{"compound": "zinc-blende GaAs", "space_group": "F-43m", "method": "r²SCAN", "calculated band gap [eV]": 0.96, "expt.": "band gap 1.42 eV (300 K, bulk)"}
{"compound": "WO₃", "space_group": "P31m, trigonal", "method": "HSE06", "calculated band gap [eV]": 3.68, "expt.": "WO3 (monoclinic I (γ-WO3), P21/c): band gap 2.71 eV (powder, quasi-cubic crystals, mixed {002}, {200}, {020} facets)"}
{"compound": "KBaMgGaS₄", "space_group": "I4̄, tetragonal", "method": "r²SCAN", "calculated band gap [eV]": 3.60}
{"compound": "Sr₂EuMgSi₂O₈", "space_group": "P2/c, monoclinic", "method": "HSE06", "calculated band gap [eV]": 3.04}
{"compound": "Si2OS3", "space_group": "R-3", "method": "HSE06", "calculated band gap [eV]": 4.69}
{"compound": "Zr₃Pt₃Sb₄", "space_group": "I4̄3d, cubic", "method": "HSE06", "calculated band gap [eV]": 1.10}
{"compound": "MoO₂F₂", "space_group": "R3c, rhombohedral", "method": "G0W0 with spin-orbit coupling", "calculated band gap [eV]": 6.05}
{"compound": "Si2BAsO8", "space_group": "P-4", "method": "G0W0 with spin-orbit coupling", "calculated band gap [eV]": 7.75}
{"compound": "Be₆Al₆C₃Se₅S₄", "space_group": "P4̄m2, tetragonal", "method": "HSE06", "calculated band gap [eV]": 1.99}
{"compound": "AlSi4C4N", "space_group": "R3m", "method": "HSE06", "calculated band gap [eV]": 3.34}
{"compound": "Ca2ZnAs2", "space_group": "Cmc21", "method": "r²SCAN", "calculated band gap [eV]": 1.25}
{"compound": "MnPtGe", "space_group": "Pnma", "method": "r²SCAN", "calculated band gap [eV]": 0.00}
{"compound": "TlNbI₆", "space_group": "R3, rhombohedral", "method": "r²SCAN+rVV10", "calculated band gap [eV]": 0.86}
{"compound": "Al6(C3H8N6)F20·2H2O", "space_group": "P1", "method": "r²SCAN+rVV10", "calculated band gap [eV]": 4.87}
{"compound": "NaLiBrCl", "space_group": "R3m, rhombohedral", "method": "HSE06", "calculated band gap [eV]": 5.85}
{"compound": "Cs₂TeO₃", "space_group": "P3̄, trigonal", "method": "DD-RSH-CAM with spin-orbit coupling", "calculated band gap [eV]": 6.64}